First-principles data

PBEsol run on Gd–Ge co-doped polar o-phase Hf₀.₅Zr₀.₅O₂ (Pca2_1) with Gd on 12.5% and Ge on 6.25% of cation sites, compensated by vacancies on 3.12% of O sites, zero stress, single Hf₁₃Zr₁₃Gd₄Ge₂O₆₂ SQS, single domain, axis 1 ∥ long axis, axis 3 ∥ P (fluorite reference) (remark: not checked against measurements) finished: piezo coefficient d33 = -1.6 pm/V, piezo coefficient d31 = 1.4 pm/V, piezo coefficient d32 = -1.9 pm/V, piezo coefficient d15 = 6.6 pm/V, piezo coefficient d24 = 16.9 pm/V, clamped-film piezoelectric coefficient d33,f along c = -1.82 pm/V
r²SCAN+rVV10 run on polar Pca2₁ HfO₂ with cation-site fractions of 3.12% In and 3.12% Nb, zero stress, single Hf₃₀InNbO₆₄ SQS, single domain, axis 1 ∥ long axis, axis 3 ∥ P (fluorite reference) (remark: not checked against measurements) finished: piezo coefficient d33 = -2.0 pm/V, piezo coefficient d31 = -3.1 pm/V, piezo coefficient d32 = -1.8 pm/V, piezo coefficient d15 = -2.6 pm/V, piezo coefficient d24 = 6.7 pm/V, clamped-film piezoelectric coefficient d33,f along c = -3.49 pm/V
PBEsol run on wz-Ga₀.₇₅Sc₀.₂₅N with a cation-site B concentration of 2.08%, σ = 0, monodomain, single SQS configuration, Ga₃₅Sc₁₂BN₄₈ (remark: the same calculation in r2SCAN+rVV10 missed its lab check) finished: piezo coefficient d33 = 9.4 pm/V, piezo coefficient d31 = -3.8 pm/V, piezo coefficient d15 = -3.2 pm/V, clamped-film piezoelectric coefficient d33,f along c = 5.88 pm/V
LDA run on wurtzite AlN with B on 25% of the cation sites, with the dopants filling whole columns along c, stress-free, Al36B12N48 cell, single domain (remark: the same calculation in r2SCAN+rVV10 missed its lab check) finished: piezo coefficient d33 = 5.5 pm/V, piezo coefficient d31 = -2.2 pm/V, piezo coefficient d15 = -1.6 pm/V, clamped-film piezoelectric coefficient d33,f along c = 4.00 pm/V
HSE06 run on wurtzite AlN with In on 16.7% of the cation sites, with the dopants confined to every second basal plane, stress-free, Al40In8N48 cell, single domain (remark: the same calculation in r2SCAN+rVV10 missed its lab check) finished: piezo coefficient d33 = 4.9 pm/V, piezo coefficient d31 = -2.2 pm/V, piezo coefficient d15 = -3.5 pm/V, clamped-film piezoelectric coefficient d33,f along c = 3.62 pm/V
HSE06 run on polar orthorhombic (Pca21) Hf₀.₅Zr₀.₅O₂ with Y on 6.25% of the cation sites and F on 3.12% of the anion sites, zero stress, single Hf₁₅Zr₁₅Y₂O₆₂F₂ SQS, single domain, axis 1 ∥ long axis, axis 3 ∥ P (fluorite reference) (remark: not checked against measurements) finished: piezo coefficient d33 = -1.6 pm/V, piezo coefficient d31 = -4.0 pm/V, piezo coefficient d32 = -2.0 pm/V, piezo coefficient d15 = -3.8 pm/V, piezo coefficient d24 = 6.2 pm/V, clamped-film piezoelectric coefficient d33,f along c = -3.23 pm/V
r2SCAN run on polar o-ZrO₂ with 12.5% of the cations replaced by Nd and 3.12% of the O sites left vacant as compensation, zero stress, single Zr₂₈Nd₄O₆₂ SQS, single domain, axis 1 ∥ long axis, axis 3 ∥ P (fluorite reference) (remark: not checked against measurements; the polar phase is strongly distorted) finished: piezo coefficient d33 = 0.7 pm/V, piezo coefficient d31 = -0.2 pm/V, piezo coefficient d32 = -1.8 pm/V, piezo coefficient d15 = 3.2 pm/V, piezo coefficient d24 = 12.8 pm/V, clamped-film piezoelectric coefficient d33,f along c = -0.03 pm/V
r²SCAN+rVV10 run on polar orthorhombic (Pca21) ZrO₂ with La on 6.25% of the cation sites and F on 3.12% of the anion sites, zero stress, single Zr₃₀La₂O₆₂F₂ SQS, single domain, axis 1 ∥ long axis, axis 3 ∥ P (fluorite reference) (remark: not checked against measurements) finished: piezo coefficient d33 = -3.0 pm/V, piezo coefficient d31 = -3.3 pm/V, piezo coefficient d32 = -2.2 pm/V, piezo coefficient d15 = -3.3 pm/V, piezo coefficient d24 = 9.8 pm/V, clamped-film piezoelectric coefficient d33,f along c = -4.80 pm/V